{"compound": "a 5-atom Zn cluster on bare Si(100), with buckled dimers (p(2×2))", "system": "lowest heaped or upright form", "method": "r2SCAN+rVV10", "smallest Zn-Zn separation within the cluster [angstrom]": 2.47, "minimum distance to surface Si atoms [angstrom]": 2.37, "net Bader charge of the cluster [e]": 0.68, "net Hirshfeld spin moment of the cluster [Bohr magnetons]": 0.0, "binding energy of the cluster to the surface, relative to the free cluster in the same frozen geometry (positive if bound) [eV]": 7.20}